## MoCp(CO)2(NO) adsorbed on Mo(110) precovered with 9.1 NH per nm², periodic surface cell of 1.75 square nanometres
optB88-vdW//rev-vdW-DF2 results
remark: the same calculation in rev-vdW-DF2 missed its lab check on clean surfaces; an adsorbed state may be short-lived; it may split as it lands
change in adsorption energy from the clean surface (positive if weaker): 0.95 eV